## SnGe3S2Se2 (#6)
hybrid DFT (HSE06) results
computed band gap: 1.30 eV

## barium strontium titanium oxide BaSrTi2O6 (#123), 2 + 2 superlattice
hybrid DFT (HSE06) results
computed band gap: 3.20 eV
measured: Ba0.5Sr0.5TiO3 (alloy, Pm-3m): optical gap 3.2 eV (film, spin-coated at 8000 rpm on Si(100), annealed 850 C, reflectance Tauc plot)